First-principles data

DFT-r2SCAN run on Mg3Zn2S3Se2 (R3m), P = 1 GPa finished: volumetric change = -1.558 %